Within PET-OMat-S+D3(BJ) (machine-learned potential), a neutral Sb-on-Te antisite (6-fold site) in rhombohedral Sb2Te3 (R-3m) (under +2% of biaxial strain in the (0001) plane, 35-atom cell, Te-rich) is found to have a formation energy E_f of 0.96 eV. Within LDA, NiSi (Pmmn) is found to have an electronic density of states near the Fermi level (within about 0.2 eV) of 0.278 states/eV per atom and a mean carrier speed at the Fermi energy of 5.886 10⁵ m/s.